First-principles data

[HSE06 hybrid DFT] diamond cubic silicon, iron–hydrogen defect pair (Feᵢ–Hᵢ), charge +1, spin 1, about Cs symmetry, nucleus: Si with 4 Si at 2.35 to 2.38 Å and 1 Fe at 2.83 Å, 2.83 Å from the atom with the most spin, mean of 2 alike: spin-up minus spin-down electron count in the atom's Voronoi cell = -0.014 electrons, Ns↑ − Ns↓ in the atom's PAW sphere = 0.002 electrons, site-projected net spin of p character (PAW sphere) = -0.005 electrons, integrated d spin density inside the atomic PAW sphere = 0.002 electrons